Simulation summary

crystal  functional  adatom–S bond length (shortest) at the lowest-barrier diffusion transition state [Å]  Δz from the clean surface's topmost atom, at the saddle point of the hop with the lowest activation energy [Å]  Bader charge at the transition state for the most favourable hop [e]  adatom spin moment magnitude (Hirshfeld) at the lowest-barrier hopping saddle point [μ_B]
lone Pt adatom on biaxially stretched single-layer WS2 (3% tensile strain)  r2SCAN+rVV10  2.11  1.74  -0.03  0.00